r2SCAN+rVV10//rev-vdW-DF2 predicts that CH3C(CH)CHC(CH3)CH2O adsorbed on Ru(10-11) (remark: the same calculation in rev-vdW-DF2 missed its lab check) has a formation energy referenced to gas-phase CH4, H2O and H2 of 4.75 eV.
HISS gives N_O in low-density a-InGaZnO4 (5.53 g/cm³) (oxygen position formerly bound to gallium (1.87 Å) and indium (2.11, 2.24, 2.42 Å), electron chemical potential at the CBM, atomic references ½N2 and ½O2) (remark: a learned potential made the glass; not checked against measurements, and a related check on crystals missed; one site in one model; includes a lasting rearrangement of the glass) a ΔE_f (charge +1) of 5.84 eV.
r2SCAN+rVV10//rev-vdW-DF2 predicts that IrO(acac)/Ir(211) (acac: acetylacetonate) (remark: the same calculation in rev-vdW-DF2 missed its lab check) has a formation energy ΔE_f with respect to solid iridium and gaseous CH4, H2O and H2 of 4.35 eV.
rev-vdW-DF2 gives Mo(321) with adsorbed CH3CCHC(CH2)O (remark: this method missed its lab check) a formation energy referenced to gas-phase CH4, H2O and H2 of 2.59 eV.
optB88-vdW//rev-vdW-DF2 gives Rh(211) with adsorbed BCl (remark: the same calculation in rev-vdW-DF2 missed its lab check) a formation energy referenced to gas-phase BH3, HCl and H2 of -3.00 eV.